crystal, space group, system, method, remark, result
U3Pt3Sn4 intermetallic, "I-43d, cubic", -, PBEsol, not the ground state, unit-cell parameter a 9.546 Å
IrCoGe2 (iridium cobalt germanide), "Fm-3m, cubic", "germanium-site indium, substituted fraction x = 1/16", r²SCAN, -, unit-cell parameter a 6.055 Å; average distance from the dopant site to its 8 nearest neighbors 2.710 Å; relative change in volume per atom 1.236 %
Sr3Sn12PSe14, C2, -, r²SCAN, -, unit-cell parameter a 7.401 Å; b-axis length 21.68 Å; unit cell dimension c 10.44 Å
CP3S4Y8, "R-3m, rhombohedral", "sulfur-site boron (site 1 of 2), substituted fraction x = 1/8", r²SCAN, -, unit-cell parameter a 7.842 Å; unit cell dimension c 19.24 Å; average distance from the dopant site to its 6 nearest neighbors 2.743 Å; relative change in volume per atom -0.093 %
zirconium germanate, "C2/c, monoclinic", "germanium-site silicon, substituted fraction x = 1/4", r²SCAN, -, unit-cell parameter a 6.853 Å; b-axis length 10.58 Å; unit cell dimension c 4.846 Å; average distance from the dopant site to its 4 nearest neighbors 1.665 Å; relative change in volume per atom -1.460 %
Ca3TlN, Pm-3m, "Na substituting for Ca, 1 in 24", r²SCAN, -, unit-cell parameter a 4.915 Å; average distance from the dopant site to its 2 nearest neighbors 2.617 Å; relative change in volume per atom -0.070 %
Zr2PtPdCu2In2, P-4m2, "Ni substituting for Cu (site 1 of 2), 1 in 8", r²SCAN, -, unit-cell parameter a 4.595 Å; unit cell dimension c 6.494 Å; average distance from the dopant site to its 8 nearest neighbors 2.790 Å; relative change in volume per atom -0.264 %
Pd12InSb3 (palladium indium antimonide), "P4/mmm, tetragonal", "antimony-site silicon (site 1 of 2), substituted fraction x = 1/6", r²SCAN, -, unit-cell parameter a 3.999 Å; unit cell dimension c 15.92 Å; average distance from the dopant site to its 12 nearest neighbors 2.757 Å; relative change in volume per atom -1.586 %
Mg2PdBi, P4/mmm, "Zn substituting for Mg, 1 in 16", r²SCAN, -, unit-cell parameter a 3.289 Å; unit cell dimension c 7.750 Å; average distance from the dopant site to its 5 nearest neighbors 2.629 Å; relative change in volume per atom -0.501 %
AlFNaO4P, "C2/c, monoclinic", "phosphorus-site arsenic, substituted fraction x = 1/4", HSE06, -, unit-cell parameter a 6.488 Å; b-axis length 8.296 Å; unit cell dimension c 6.950 Å; average distance from the dopant site to its 4 nearest neighbors 1.677 Å; relative change in volume per atom 2.001 %
Cs2FGaH4, "P4/mmm, tetragonal", -, HSE06, -, unit-cell parameter a 6.226 Å; unit cell dimension c 4.268 Å; ρ 3.599 g/cc; mean NN distance 2.118 Å; average bond length from F to its 2 closest atoms 2.134 Å
Ru5Rh3Pt2 intermetallic, "P3m1, trigonal", -, r²SCAN, -, unit-cell parameter a 5.437 Å; unit cell dimension c 21.82 Å
CaSiN2, I-42d, "Bi substituting for Si, 1 in 16", HSE06, -, unit-cell parameter a 5.230 Å; unit cell dimension c 7.226 Å; average distance from the dopant site to its 4 nearest neighbors 2.176 Å; relative change in volume per atom 3.172 %
BGa3P4, "Amm2, orthorhombic", "boron-site germanium, substituted fraction x = 1/4", r²SCAN, -, unit-cell parameter a 3.774 Å; b-axis length 7.465 Å; unit cell dimension c 10.54 Å; average distance from the dopant site to its 4 nearest neighbors 2.455 Å; relative change in volume per atom 3.254 %
Ba3Sr2Pd intermetallic, "Immm, orthorhombic", "palladium-site indium, In doping level: 25%", r²SCAN, -, unit-cell parameter a 4.580 Å; b-axis length 6.457 Å; unit cell dimension c 22.52 Å; average distance from the dopant site to its 6 nearest neighbors 3.410 Å; relative change in volume per atom 3.792 %
La2PtN2 (lanthanum platinum nitride), "Fmmm, orthorhombic", -, r²SCAN, -, unit-cell parameter a 5.287 Å; b-axis length 5.287 Å; unit cell dimension c 12.77 Å; ρ 9.322 g/cc; mean NN distance 2.210 Å; average bond length from Pt to its 2 closest atoms 2.100 Å
HfTe4 (hafnium telluride), "P4/mcc, tetragonal", -, r²SCAN, -, unit-cell parameter a 6.638 Å; unit cell dimension c 7.337 Å; ρ 7.077 g/cc; mean NN distance 2.920 Å; shortest interatomic distance d_min 2.903 Å
ordered Mg0.5Zn1.5SiO4, "Imm2, orthorhombic", "magnesium-site gold, substituted fraction x = 1/4", r²SCAN, -, unit-cell parameter a 5.638 Å; b-axis length 5.862 Å; unit cell dimension c 8.388 Å; average distance from the dopant site to its 4 nearest neighbors 2.187 Å; relative change in volume per atom 1.391 %
SrMgSc2Au4 intermetallic, "R-3m, rhombohedral", "scandium-site titanium, substituted fraction x = 1/8", r²SCAN, -, unit-cell parameter a 4.669 Å; unit cell dimension c 27.62 Å; average distance from the dopant site to its 7 nearest neighbors 2.749 Å; relative change in volume per atom -0.723 %
Pd2Ge (palladium germanide), "P31m, trigonal", "palladium-site tin (11-fold site), substituted fraction x = 1/18", r²SCAN, -, unit-cell parameter a 6.911 Å; unit cell dimension c 3.338 Å; average distance from the dopant site to its 11 nearest neighbors 2.867 Å; relative change in volume per atom 1.969 %
Na2CdBr4 (sodium cadmium bromide), "Cmmm, orthorhombic", "sodium-site rubidium, substituted fraction x = 1/8", r²SCAN, -, unit-cell parameter a 8.708 Å; b-axis length 12.07 Å; unit cell dimension c 4.139 Å; average distance from the dopant site to its 6 nearest neighbors 3.249 Å; relative change in volume per atom 5.845 %
Au6AgSn8 intermetallic, "R-3, rhombohedral", "tin-site indium (6-fold site), substituted fraction x = 1/16", r²SCAN, -, unit-cell parameter a 8.073 Å; unit cell dimension c 19.07 Å; average distance from the dopant site to its 6 nearest neighbors 2.985 Å; relative change in volume per atom -0.474 %
BaSe2Te, "P4mm, tetragonal", -, r²SCAN, -, unit-cell parameter a 5.421 Å; unit cell dimension c 4.338 Å
LaCo4B4 (lanthanum cobalt boride), "P42/n, tetragonal", "lanthanum-site strontium, substituted fraction x = 1/4", r²SCAN, -, unit-cell parameter a 7.079 Å; unit cell dimension c 3.765 Å; average distance from the dopant site to its 16 nearest neighbors 2.903 Å; relative change in volume per atom -0.327 %